Q: What does LC-ωPBE give for InGaAl4P2As4 (Cm, No. 8) (+1% biaxial strain in the (100) plane)?
A: The calculated band gap is 6.40 eV.